At the DFT-HSE06 level, Zn4SeS3 (P-43m, cubic) shows a calculated band gap of 3.04 eV. According to DFT-HSE06, La7ErNb24O72 (P1) (remark: 4f levels left out) has a calculated band gap of 3.47 eV. At the DD-RSH-CAM with spin-orbit coupling level, zinc-blende GaAs shows a calculated band gap of 1.40 eV. Measurements on it find a band gap of 1.42 eV (sphalerite, 298 K). At the DFT-HSE06 level, Hf3SiO8 (P-43m) shows a calculated band gap of 6.03 eV. At the DFT-HSE06 level, Hg2TeS (R3m) shows a calculated band gap of 0.00 eV. According to DFT-HSE06, Ga2Te3 (Cc, monoclinic) has a calculated band gap of 1.41 eV. When Ga2Te3 (F-43m) is measured, the band gap is 1.1 eV (298 K). At the G0W0 with spin-orbit coupling level, 2H delafossite AgInO2 shows a calculated band gap of 1.77 eV. Measurements on AgInO2 (R-3m) find a band gap of 2.0 eV. At the DFT-HSE06 level, 1:2 ordered perovskite Ba3MgTa2O9 shows a calculated band gap of 4.93 eV. According to DFT-r2SCAN, BaYb2O4 (Pnma, orthorhombic) has a calculated band gap of 0.48 eV. According to DFT-HSE06, Ba5Y8Zn4O21 (I4/m, tetragonal) has a calculated band gap of 4.90 eV. At the DFT-HSE06 level, Ag2HfTe3 (C2/m, monoclinic) shows a calculated band gap of 1.07 eV. According to DFT-r2SCAN, MoGe2 (P6222, hexagonal) has a calculated band gap of 0.00 eV. In the lab, MoGe2 (phase not stated) shows a band gap of 0 eV (metallic, no gap).